We ran PBEsol (partly with r2SCAN force constants) + T-matrix and Boltzmann transport on interstitial Ni in diamond-cubic Ge (space group Fd-3m) (neutral) (remark: the same calculation in r2SCAN missed its lab check; the host's gap nearly or wholly closes in this functional; rough, as an atom is too loosely held to be harmonic; sensitive to a small gap between the defect's levels) and found that its threshold defect concentration (10% decrease in lattice thermal conductivity κ_lat, 300 K) is 1.8e+19 per cm³ and its threshold defect concentration (50% decrease in lattice thermal conductivity κ_lat, 300 K) is 3.9e+20 per cm³.